First-principles data

At the MACE-MPA-0 (machine-learned potential) level, HfW2MoN4 (P-3m1) shows a C44 of 169.3 GPa, a ν (Hill average) of 0.300, a polycrystalline longitudinal sound velocity of 6.454 km/s, an isotropic aggregate V_S of 3.447 km/s and a Θ_D (elastic) of 522.6 K.